linear response in r2SCAN predicts that NaCaPtH6 [F-43m] has an electron-phonon coupling constant λ of 0.42. linear response in PBEsol gives KGa2 [Imma] an electron-phonon coupling constant λ of 1.04. linear response in PBEsol gives CsCl-type ThBi an electron-phonon coupling constant λ of 0.86. linear response in PBEsol gives Hg3Tl [Pm-3m] an electron-phonon coupling constant λ of 1.08.